Ru₆Sc₅Si (Immm) was studied in r²SCAN, where its electric field gradient V_zz at Si equals 0.96 ×10²¹ V/m² and its η of the EFG at Si equals 0.85.
Ga₂Co₂V₃ (R3̄m) was studied in r²SCAN, where its electric field gradient V_zz at Co equals 0.12 ×10²¹ V/m², its η of the EFG at Co equals 0.00, its Co quadrupolar coupling constant C_Q (absolute value) equals 1.25 MHz, its highest pure quadrupole resonance frequency of cobalt equals 0.268 MHz, its electric field gradient V_zz at Ga equals 3.39 ×10²¹ V/m² and its η of the EFG at Ga equals 0.00.
Within r²SCAN, AlAg₃ (I4/mmm) is found to have an electric field gradient V_zz at Al of -0.04 ×10²¹ V/m², a η of the EFG at Al of 0.00, an Al quadrupolar coupling constant C_Q (absolute value) of 0.149 MHz and a highest pure quadrupole resonance frequency of aluminum of 0.045 MHz.
Within r²SCAN+rVV10, ScNaFr₂Cl₆ (Fm3̄m) is found to have an electric field gradient V_zz at Fr of 0.00 ×10²¹ V/m², an electric field gradient V_zz at Na of 0.00 ×10²¹ V/m², an electric field gradient V_zz at Sc of 0.00 ×10²¹ V/m², an electric field gradient V_zz at Cl of 5.75 ×10²¹ V/m², a η of the EFG at Cl of 0.00 and a Cl quadrupolar coupling constant C_Q (absolute value) of 11.4 MHz.